Relaxed structures from a DFT study of interstitial Na at the intrinsic stacking fault on (111) in C (Fd-3m)

They can include metastable forms, forms that only their symmetry keeps from distorting, and reference structures, such as a clean host or a free molecule. Many lattices were held, and may come from another functional. Learned potentials proposed many of the starting structures, and made any amorphous part.

A periodic cell with the fault and a point defect at one site (264 C and 1 Na atoms, charge +1), relaxed in r2SCAN:
265
Lattice="7.5537 -4.3611 0 0 8.7223 0 0 0 22.6721" pbc="T T T"
C 2.603 -0.049 1.43
C 1.259 2.279 1.431
C 7.469 4.312 1.431
C 6.227 -2.141 1.475
C 5.044 0.008 1.501
C 7.543 0.002 1.502
C 3.846 2.22 1.475
C 6.299 2.17 1.501
C 2.529 4.363 1.501
C 5.029 4.37 1.501
C 1.26 6.463 1.475
C 3.774 6.531 1.502
C 7.406 -2.822 1.955
C 3.802 -0.741 2.014
C 6.282 -0.71 2.021
C 7.546 1.434 2.02
C 2.667 1.539 1.955
C 5.058 1.456 2.02
C 6.271 3.62 2.014
C 1.259 3.662 2.014
C 3.79 3.652 2.021
C 2.527 5.795 2.02
C 5.015 5.817 2.02
C 1.259 7.824 1.955
Na 1.259 0.727 2.557
C 3.772 -0.724 3.575
C 6.281 -0.715 3.578
C 7.551 1.436 3.577
C 5.054 1.46 3.577
C 1.26 3.628 3.575
C 3.791 3.647 3.578
C 6.3 3.637 3.575
C 2.522 5.797 3.577
C 5.019 5.821 3.577
C 7.463 -2.854 3.656
C 2.61 1.507 3.656
C 1.26 7.89 3.656
C 5.028 -1.449 4.095
C 7.534 -1.429 4.115
C 3.809 0.732 4.115
C 6.296 0.727 4.095
C 2.539 2.932 4.115
C 5.044 2.912 4.095
C 7.544 2.878 4.115
C 1.26 5.079 4.095
C 3.778 5.088 4.095
C 6.264 5.093 4.115
C 2.529 7.239 4.115
C 1.259 0.727 4.288
C 5.034 -1.452 5.644
C 6.295 0.727 5.645
C 5.039 2.909 5.644
C 1.26 5.085 5.644
C 3.778 5.088 5.645
C 7.55 -1.443 5.658
C 1.259 0.727 5.732
C 3.789 0.726 5.658
C 2.523 2.918 5.658
C 7.547 2.898 5.658
C 6.284 5.087 5.658
C 2.525 7.259 5.658
C 3.781 -2.183 6.165
C 6.291 -2.178 6.164
C 2.531 -0.008 6.186
C 5.041 -0.001 6.165
C 1.26 2.195 6.186
C 3.782 2.183 6.164
C 6.292 2.178 6.165
C 0 4.365 6.165
C 2.52 4.365 6.165
C 5.032 4.36 6.165
C 7.541 4.354 6.186
C 1.26 6.537 6.164
C 3.78 -2.182 7.705
C 6.294 -2.179 7.704
C 2.526 -0.004 7.715
C 5.039 -0.001 7.705
C 1.26 2.189 7.715
C 3.779 2.182 7.704
C 6.293 2.179 7.705
C 0 4.364 7.705
C 2.519 4.364 7.705
C 5.034 4.36 7.705
C 7.547 4.357 7.715
C 1.26 6.539 7.704
C 5.036 -2.908 8.217
C 7.552 -2.906 8.219
C 3.782 -0.729 8.222
C 6.296 -0.726 8.217
C 2.521 1.455 8.219
C 5.037 1.453 8.217
C 1.26 3.639 8.222
C 3.777 3.635 8.217
C 6.291 3.632 8.222
C 0 5.815 8.217
C 2.519 5.815 8.217
C 1.26 7.993 8.219
C 5.037 -2.908 9.754
C 1.26 -0.728 9.754
C 3.78 -0.728 9.756
C 6.296 -0.727 9.754
C 0 1.454 9.754
C 2.519 1.454 9.754
C 5.036 1.453 9.754
C 1.26 3.637 9.756
C 3.777 3.634 9.754
C 6.293 3.633 9.756
C 0 5.815 9.754
C 2.519 5.815 9.754
C 6.295 -3.635 10.27
C 2.519 -1.454 10.27
C 5.038 -1.454 10.271
C 1.26 0.727 10.269
C 3.778 0.727 10.27
C 6.295 0.727 10.27
C 0.001 2.908 10.27
C 2.518 2.908 10.27
C 5.035 2.907 10.271
C 1.26 5.089 10.271
C 3.778 5.088 10.27
C 0 7.268 10.27
C 6.295 -3.634 11.829
C 2.518 -1.454 11.829
C 5.037 -1.454 11.829
C 1.259 0.727 11.828
C 3.777 0.727 11.829
C 6.295 0.727 11.829
C 0 2.908 11.829
C 2.518 2.908 11.829
C 5.036 2.907 11.829
C 1.259 5.089 11.829
C 3.777 5.088 11.829
C 0 7.268 11.829
C 5.036 -2.907 12.349
C 1.259 -0.727 12.348
C 3.777 -0.727 12.349
C 6.295 -0.727 12.349
C 0 1.454 12.348
C 2.518 1.454 12.348
C 5.036 1.454 12.349
C 1.259 3.634 12.349
C 3.777 3.634 12.349
C 6.295 3.634 12.349
C 0 5.815 12.349
C 2.518 5.815 12.349
C 5.036 -2.908 13.907
C 1.259 -0.727 13.907
C 3.777 -0.727 13.907
C 6.295 -0.727 13.907
C 0 1.454 13.907
C 2.518 1.454 13.907
C 5.036 1.454 13.907
C 1.259 3.634 13.907
C 3.777 3.634 13.907
C 6.295 3.634 13.907
C 0 5.815 13.907
C 2.518 5.815 13.907
C 6.295 -3.634 14.423
C 2.518 -1.454 14.423
C 5.036 -1.454 14.423
C 1.259 0.727 14.423
C 3.777 0.727 14.423
C 6.295 0.727 14.423
C 0 2.907 14.423
C 2.518 2.907 14.423
C 5.036 2.907 14.423
C 1.259 5.088 14.423
C 3.777 5.088 14.423
C 0 7.269 14.423
C 6.295 -3.634 15.958
C 2.518 -1.454 15.958
C 5.036 -1.454 15.958
C 1.259 0.727 15.958
C 3.777 0.727 15.958
C 6.295 0.727 15.958
C 0 2.907 15.958
C 2.518 2.907 15.958
C 5.036 2.907 15.958
C 1.259 5.088 15.958
C 3.777 5.088 15.958
C 0 7.268 15.958
C 3.777 -2.18 16.469
C 6.295 -2.181 16.47
C 0 0 16.47
C 2.518 0 16.47
C 5.036 0 16.469
C 1.259 2.18 16.47
C 3.777 2.18 16.47
C 6.295 2.181 16.469
C 0 4.361 16.469
C 2.518 4.361 16.469
C 5.036 4.361 16.469
C 1.259 6.542 16.47
C 3.777 -2.181 18.005
C 6.295 -2.18 18.006
C 0.001 0 18.006
C 2.518 0 18.006
C 5.036 0 18.005
C 1.259 2.18 18.006
C 3.778 2.181 18.006
C 6.296 2.18 18.005
C 0 4.36 18.005
C 2.518 4.36 18.005
C 5.036 4.361 18.005
C 1.259 6.541 18.006
C 5.035 -2.907 18.516
C 1.259 -0.727 18.518
C 3.776 -0.726 18.516
C 6.294 -0.726 18.516
C 0 1.453 18.518
C 2.518 1.454 18.518
C 5.037 1.454 18.516
C 1.259 3.633 18.516
C 3.778 3.635 18.516
C 6.296 3.635 18.516
C 0 5.813 18.516
C 2.518 5.813 18.516
C 5.033 -2.906 20.052
C 7.552 -2.907 20.056
C 3.776 -0.726 20.052
C 6.292 -0.725 20.052
C 2.52 1.455 20.056
C 5.039 1.455 20.052
C 1.259 3.633 20.052
C 3.78 3.636 20.052
C 6.296 3.635 20.052
C 0 5.812 20.052
C 2.518 5.812 20.052
C 1.259 7.994 20.056
C 6.291 -3.632 20.563
C 5.032 -1.451 20.563
C 7.55 -1.451 20.563
C 1.259 0.727 20.571
C 3.782 0.729 20.563
C 6.295 0.727 20.567
C 2.522 2.91 20.563
C 5.041 2.91 20.563
C 1.259 5.083 20.563
C 3.777 5.088 20.567
C 0 7.264 20.563
C 2.519 7.263 20.563
C 5.028 -1.449 22.1
C 7.545 -1.446 22.098
C 1.259 0.727 22.114
C 3.789 0.731 22.098
C 6.295 0.727 22.108
C 2.527 2.916 22.098
C 5.044 2.912 22.1
C 7.552 2.896 22.098
C 1.259 5.079 22.1
C 3.777 5.088 22.108
C 6.283 5.092 22.098
C 2.521 7.257 22.098
C 6.277 -2.17 22.606
C 2.537 -0.01 22.598
C 5.039 0.003 22.623
C 7.55 0.001 22.623
C 1.259 2.202 22.599
C 3.796 2.191 22.606
C 6.296 2.177 22.623
C 2.522 4.363 22.623
C 5.033 4.364 22.623
C 7.536 4.351 22.598
C 1.259 6.521 22.606
C 3.777 6.538 22.623

A periodic cell with the fault and a point defect at one site (264 C and 1 Na atoms, charge +1), relaxed in r2SCAN:
265
Lattice="7.5537 -4.3611 0 0 8.7223 0 0 0 22.6721" pbc="T T T"
C 3.778 -2.181 1.511
C 6.296 -2.181 1.511
C 0.001 0 1.511
C 2.519 0 1.511
C 5.037 0 1.511
C 1.26 2.181 1.511
C 3.778 2.181 1.511
C 6.296 2.181 1.511
C 0.001 4.361 1.511
C 2.519 4.361 1.511
C 5.037 4.361 1.511
C 1.26 6.542 1.511
C 5.037 -2.908 2.023
C 1.26 -0.727 2.023
C 3.778 -0.727 2.023
C 6.295 -0.727 2.023
C 0.001 1.454 2.023
C 2.519 1.454 2.023
C 5.037 1.454 2.023
C 1.26 3.634 2.023
C 3.778 3.634 2.023
C 6.296 3.635 2.023
C 0.001 5.815 2.023
C 2.519 5.815 2.023
C 5.037 -2.908 3.562
C 1.259 -0.727 3.562
C 3.777 -0.727 3.562
C 6.295 -0.727 3.562
C 0.001 1.454 3.562
C 2.518 1.454 3.562
C 5.036 1.454 3.562
C 1.259 3.634 3.562
C 3.777 3.634 3.562
C 6.295 3.635 3.562
C 0 5.815 3.562
C 2.518 5.815 3.562
C 6.295 -3.634 4.075
C 2.518 -1.453 4.074
C 5.036 -1.454 4.074
C 1.259 0.727 4.075
C 3.777 0.727 4.074
C 6.295 0.727 4.074
C 0 2.907 4.074
C 2.518 2.908 4.074
C 5.036 2.908 4.074
C 1.259 5.088 4.074
C 3.777 5.088 4.074
C 0.001 7.269 4.075
C 6.295 -3.634 5.614
C 2.518 -1.453 5.613
C 5.036 -1.454 5.612
C 1.259 0.727 5.614
C 3.777 0.727 5.612
C 6.295 0.727 5.612
C 0 2.908 5.612
C 2.518 2.908 5.612
C 5.036 2.908 5.613
C 1.259 5.088 5.612
C 3.777 5.088 5.612
C 0 7.269 5.614
C 3.777 -2.18 6.124
C 6.295 -2.18 6.125
C 0 0 6.127
C 2.518 0 6.125
C 5.036 0 6.123
C 1.259 2.181 6.125
C 3.778 2.181 6.124
C 6.295 2.181 6.125
C 0 4.361 6.124
C 2.518 4.361 6.123
C 5.036 4.361 6.125
C 1.259 6.542 6.125
C 3.776 -2.18 7.661
C 6.294 -2.179 7.664
C 0 0 7.667
C 2.52 0.001 7.664
C 5.036 0 7.66
C 1.26 2.182 7.664
C 3.777 2.181 7.661
C 6.294 2.18 7.664
C 0 4.361 7.661
C 2.518 4.362 7.66
C 5.035 4.362 7.664
C 1.259 6.541 7.664
C 5.033 -2.905 8.174
C 1.261 -0.727 8.178
C 3.78 -0.726 8.174
C 6.293 -0.724 8.174
C 0 1.456 8.178
C 2.521 1.456 8.174
C 5.035 1.452 8.174
C 1.261 3.637 8.174
C 3.775 3.635 8.174
C 6.293 3.634 8.178
C 0 5.812 8.174
C 2.519 5.813 8.174
C 5.031 -2.904 9.71
C 1.265 -0.73 9.716
C 3.783 -0.727 9.712
C 6.293 -0.721 9.712
C 5.032 1.45 9.711
C 0 1.461 9.716
C 2.523 1.457 9.71
C 1.261 3.64 9.711
C 3.771 3.634 9.712
C 6.289 3.631 9.716
C 0 5.809 9.71
C 2.522 5.811 9.711
C 6.284 -3.627 10.222
C 2.535 -1.463 10.222
C 5.039 -1.451 10.235
C 1.27 0.734 10.222
C 3.778 0.724 10.235
C 6.292 0.728 10.235
C 0 2.927 10.222
C 2.515 2.91 10.235
C 5.019 2.898 10.222
C 1.262 5.09 10.235
C 3.776 5.085 10.235
C 0 7.256 10.222
C 6.242 -3.604 11.765
C 2.57 -1.484 11.78
C 5.04 -1.446 11.806
C 3.781 0.72 11.805
C 6.286 0.727 11.805
C 1.312 0.758 11.765
C 2.514 2.915 11.805
C 4.983 2.877 11.78
C 0 2.968 11.78
C 1.268 5.088 11.805
C 3.773 5.081 11.805
C 0 7.208 11.765
C 5.019 -2.897 12.328
C 1.378 -0.795 12.274
C 3.794 -0.73 12.331
C 6.289 -0.71 12.331
C 5.024 1.441 12.331
C 2.535 1.464 12.328
C 0 1.592 12.275
C 3.76 3.631 12.331
C 6.176 3.566 12.275
C 1.264 3.651 12.331
C 0 5.795 12.328
C 2.53 5.802 12.331
Na 0 0 13.114
C 5.019 -2.897 13.908
C 3.793 -0.73 13.907
C 6.29 -0.711 13.907
C 5.025 1.442 13.907
C 2.535 1.464 13.907
C 3.761 3.631 13.907
C 1.264 3.65 13.907
C 0 5.795 13.907
C 2.529 5.803 13.907
C 1.375 -0.793 13.965
C 0 1.588 13.965
C 6.179 3.568 13.965
C 5.04 -1.447 14.428
C 3.781 0.721 14.428
C 6.287 0.727 14.428
C 2.515 2.914 14.428
C 1.267 5.088 14.428
C 3.773 5.082 14.428
C 6.243 -3.604 14.467
C 2.569 -1.483 14.455
C 1.311 0.757 14.467
C 4.985 2.878 14.454
C 0 2.966 14.455
C 0 7.209 14.467
C 6.285 -3.628 15.988
C 2.534 -1.463 15.99
C 5.038 -1.451 15.975
C 1.27 0.733 15.988
C 3.778 0.725 15.975
C 6.293 0.727 15.975
C 0 2.926 15.991
C 2.517 2.91 15.975
C 5.02 2.898 15.99
C 1.262 5.088 15.975
C 3.776 5.086 15.975
C 0 7.256 15.988
C 3.784 -2.184 16.497
C 6.294 -2.172 16.496
C 0.001 0 16.483
C 2.526 -0.003 16.496
C 5.036 0 16.489
C 1.261 2.189 16.496
C 3.77 2.177 16.497
C 6.289 2.176 16.496
C 0.001 4.369 16.497
C 2.518 4.361 16.489
C 5.029 4.358 16.496
C 1.266 6.537 16.496
C 3.781 -2.183 18.034
C 6.295 -2.178 18.033
C 0 0 18.027
C 2.521 -0.001 18.033
C 5.036 0 18.031
C 1.26 2.183 18.033
C 3.773 2.178 18.034
C 6.293 2.179 18.033
C 0.001 4.366 18.034
C 2.519 4.361 18.031
C 5.034 4.36 18.033
C 1.262 6.54 18.033
C 5.037 -2.908 18.546
C 1.26 -0.727 18.542
C 3.779 -0.728 18.545
C 6.296 -0.725 18.545
C 0 1.455 18.542
C 2.517 1.453 18.546
C 5.035 1.453 18.545
C 1.26 3.636 18.545
C 3.776 3.633 18.545
C 6.294 3.634 18.542
C 0.001 5.816 18.546
C 2.52 5.814 18.545
C 5.037 -2.908 20.084
C 1.259 -0.727 20.082
C 3.778 -0.727 20.083
C 6.295 -0.726 20.083
C 0.001 1.453 20.082
C 2.518 1.453 20.084
C 5.036 1.453 20.083
C 1.26 3.635 20.083
C 3.777 3.634 20.083
C 6.296 3.634 20.082
C 0.001 5.816 20.084
C 2.519 5.814 20.083
C 6.296 -3.634 20.594
C 2.519 -1.454 20.594
C 5.037 -1.454 20.595
C 1.259 0.727 20.594
C 3.777 0.727 20.595
C 6.295 0.727 20.595
C 0.001 2.908 20.594
C 2.518 2.907 20.595
C 5.036 2.907 20.594
C 1.26 5.088 20.595
C 3.778 5.088 20.595
C 0.001 7.269 20.594
C 6.296 -3.635 22.133
C 2.518 -1.454 22.133
C 5.037 -1.454 22.133
C 1.259 0.727 22.133
C 3.777 0.727 22.133
C 6.295 0.727 22.133
C 0.001 2.907 22.133
C 2.518 2.907 22.133
C 5.037 2.908 22.133
C 1.26 5.088 22.133
C 3.778 5.088 22.133
C 0.001 7.269 22.133
C 3.778 -2.181 22.645
C 6.296 -2.181 22.645
C 0.001 0 22.645
C 2.518 0 22.645
C 5.036 0 22.645
C 1.26 2.181 22.645
C 3.777 2.181 22.645
C 6.295 2.181 22.645
C 0.001 4.361 22.645
C 2.519 4.361 22.645
C 5.037 4.361 22.645
C 1.26 6.542 22.645

A periodic cell with the fault and a point defect at one site (264 C and 1 Na atoms, charge +1), relaxed in r2SCAN:
265
Lattice="7.5537 -4.3611 0 0 8.7223 0 0 0 22.6721" pbc="T T T"
C 3.777 -2.181 1.52
C 6.294 -2.18 1.52
C 0 0 1.52
C 2.518 0 1.52
C 5.035 0 1.52
C 1.259 2.181 1.52
C 3.776 2.181 1.521
C 6.294 2.181 1.52
C 0 4.362 1.52
C 2.518 4.361 1.52
C 5.035 4.361 1.52
C 1.259 6.542 1.52
C 5.036 -2.907 2.032
C 1.259 -0.727 2.031
C 3.777 -0.727 2.031
C 6.294 -0.726 2.031
C 0 1.454 2.031
C 2.517 1.454 2.032
C 5.035 1.454 2.031
C 1.259 3.635 2.031
C 3.776 3.634 2.032
C 6.294 3.635 2.031
C 0 5.815 2.032
C 2.518 5.815 2.031
C 5.036 -2.907 3.568
C 1.259 -0.727 3.568
C 3.777 -0.727 3.568
C 6.295 -0.726 3.568
C 0 1.454 3.568
C 2.517 1.454 3.569
C 5.035 1.454 3.568
C 1.259 3.635 3.568
C 3.776 3.634 3.568
C 6.295 3.635 3.568
C 0 5.815 3.569
C 2.518 5.815 3.568
C 6.295 -3.634 4.08
C 2.518 -1.453 4.08
C 5.036 -1.453 4.08
C 1.258 0.727 4.08
C 3.776 0.727 4.08
C 6.294 0.727 4.08
C 0 2.908 4.08
C 2.517 2.908 4.08
C 5.036 2.908 4.08
C 1.259 5.088 4.08
C 3.777 5.088 4.08
C 0 7.269 4.08
C 6.295 -3.634 5.617
C 2.518 -1.453 5.617
C 5.036 -1.453 5.616
C 1.258 0.727 5.617
C 3.776 0.727 5.616
C 6.294 0.727 5.616
C 0 2.908 5.617
C 2.517 2.908 5.616
C 5.036 2.908 5.617
C 1.259 5.088 5.616
C 3.777 5.088 5.616
C 0 7.269 5.617
C 3.777 -2.18 6.128
C 6.295 -2.181 6.128
C 0 0 6.129
C 2.517 0 6.128
C 5.036 0 6.127
C 1.259 2.181 6.128
C 3.776 2.181 6.128
C 6.295 2.181 6.128
C 0 4.362 6.128
C 2.518 4.361 6.127
C 5.036 4.361 6.128
C 1.258 6.542 6.128
C 3.777 -2.18 7.664
C 6.294 -2.18 7.665
C 0 0 7.666
C 2.518 0 7.665
C 5.036 0 7.663
C 1.259 2.181 7.665
C 3.776 2.181 7.664
C 6.294 2.181 7.665
C 0 4.362 7.664
C 2.518 4.361 7.663
C 5.035 4.362 7.665
C 1.258 6.542 7.665
C 5.035 -2.907 8.177
C 1.259 -0.727 8.178
C 3.777 -0.726 8.175
C 6.294 -0.726 8.175
C 0 1.454 8.178
C 2.518 1.454 8.177
C 5.035 1.453 8.175
C 1.259 3.635 8.175
C 3.776 3.635 8.175
C 6.294 3.635 8.178
C 0 5.815 8.177
C 2.518 5.815 8.175
C 5.034 -2.906 9.713
C 1.26 -0.728 9.714
C 3.778 -0.727 9.709
C 6.294 -0.725 9.709
C 0 1.455 9.714
C 2.519 1.454 9.713
C 5.035 1.453 9.709
C 1.259 3.636 9.709
C 3.775 3.634 9.709
C 6.293 3.634 9.714
C 0 5.814 9.713
C 2.518 5.814 9.709
C 6.292 -3.633 10.23
C 2.523 -1.457 10.224
C 5.036 -1.451 10.227
C 1.261 0.728 10.23
C 3.778 0.726 10.227
C 6.293 0.726 10.227
C 0 2.913 10.225
C 2.518 2.91 10.227
C 5.031 2.905 10.225
C 1.26 5.087 10.227
C 3.775 5.087 10.227
C 0 7.266 10.23
C 6.286 -3.629 11.791
C 2.527 -1.459 11.779
C 5.032 -1.448 11.788
C 1.267 0.732 11.791
C 3.783 0.727 11.788
C 6.292 0.721 11.788
C 0 2.918 11.779
C 2.521 2.913 11.788
C 5.026 2.902 11.779
C 1.262 5.083 11.788
C 3.77 5.088 11.788
C 0 7.259 11.791
C 5.016 -2.896 12.302
C 1.277 -0.737 12.292
C 3.778 -0.723 12.314
C 6.291 -0.727 12.314
C 0 1.474 12.292
C 2.537 1.465 12.302
C 5.038 1.45 12.314
C 1.263 3.634 12.314
C 3.775 3.638 12.314
C 6.277 3.624 12.292
C 0 5.792 12.302
C 2.516 5.812 12.314
C 1.344 -0.777 13.817
C 0 1.553 13.817
C 6.209 3.585 13.817
C 4.965 -2.867 13.864
C 3.784 -0.718 13.888
C 6.283 -0.725 13.888
C 5.04 1.443 13.888
C 2.588 1.494 13.864
C 1.27 3.636 13.888
C 3.769 3.643 13.888
C 0 5.734 13.864
C 2.514 5.804 13.888
C 6.143 -3.546 14.352
C 2.542 -1.468 14.404
C 5.022 -1.435 14.411
C 3.799 0.73 14.411
C 6.285 0.706 14.412
C 1.411 0.815 14.352
C 0 2.936 14.404
C 2.531 2.926 14.412
C 5.011 2.893 14.404
C 1.268 5.067 14.411
C 3.754 5.091 14.412
C 0 7.093 14.352
Na 0 0 14.941
C 6.203 -3.581 16.044
C 2.513 -1.451 15.965
C 5.022 -1.441 15.967
C 3.794 0.733 15.967
C 6.291 0.709 15.967
C 1.35 0.78 16.044
C 0 2.902 15.964
C 2.532 2.92 15.967
C 5.041 2.91 15.964
C 1.263 5.07 15.967
C 3.759 5.094 15.967
C 0 7.162 16.044
C 3.769 -2.176 16.484
C 6.274 -2.156 16.505
C 2.549 0.006 16.505
C 5.035 0 16.485
C 1.279 2.205 16.505
C 3.785 2.185 16.484
C 6.284 2.151 16.505
C 0 4.352 16.484
C 2.518 4.361 16.485
C 5.004 4.367 16.505
C 1.27 6.512 16.505
C 0 0 16.674
C 3.774 -2.179 18.034
C 6.29 -2.17 18.048
C 2.529 -0.001 18.048
C 5.036 0 18.035
C 1.263 2.192 18.048
C 3.779 2.182 18.034
C 6.288 2.171 18.048
C 0 4.358 18.034
C 2.518 4.361 18.035
C 5.024 4.36 18.048
C 1.266 6.532 18.048
C 0 0 18.12
C 5.031 -2.905 18.553
C 1.272 -0.734 18.574
C 3.781 -0.728 18.555
C 6.294 -0.722 18.555
C 0 1.469 18.574
C 2.522 1.456 18.553
C 5.032 1.451 18.555
C 1.259 3.639 18.555
C 3.772 3.633 18.555
C 6.282 3.627 18.575
C 0 5.81 18.553
C 2.521 5.812 18.555
C 5.034 -2.906 20.094
C 1.266 -0.731 20.104
C 3.779 -0.728 20.095
C 6.294 -0.724 20.095
C 0 1.463 20.104
C 2.519 1.455 20.094
C 5.033 1.452 20.095
C 1.259 3.638 20.095
C 3.774 3.633 20.095
C 6.287 3.63 20.104
C 0 5.813 20.094
C 2.52 5.813 20.095
C 6.292 -3.633 20.608
C 2.522 -1.456 20.611
C 5.036 -1.453 20.606
C 1.261 0.728 20.608
C 3.776 0.726 20.607
C 6.293 0.728 20.607
C -0.001 2.913 20.611
C 2.517 2.908 20.606
C 5.031 2.905 20.611
C 1.259 5.089 20.606
C 3.776 5.087 20.606
C 0 7.266 20.608
C 6.293 -3.633 22.145
C 2.52 -1.455 22.146
C 5.036 -1.453 22.144
C 1.259 0.728 22.144
C 3.776 0.727 22.144
C 6.294 0.728 22.144
C 0 2.91 22.146
C 2.517 2.908 22.144
C 5.033 2.906 22.146
C 1.259 5.089 22.144
C 3.777 5.088 22.144
C 0 7.268 22.145
C 3.778 -2.181 22.656
C 6.294 -2.18 22.656
C 0 0 22.654
C 2.518 0 22.656
C 5.035 0 22.655
C 1.258 2.182 22.656
C 3.775 2.18 22.656
C 6.294 2.181 22.656
C 0 4.363 22.656
C 2.518 4.361 22.655
C 5.035 4.361 22.656
C 1.259 6.542 22.656
